Within r2SCAN+rVV10, P-4m2 Ga2AsP(001) [zincblende (100)] on P63/mmc WSe2(0001) is found to have a work of separation of 0.318 J/m², a shortest distance across of 3.06 Å and an interface dipole of 0.276 eV. I4/mcm Zr2Ni(110) on R-3c Fe2O3(10-11) was studied in r2SCAN+rVV10 (remark: this method failed a lab check: work of separation), where its work of separation equals 4.61 J/m².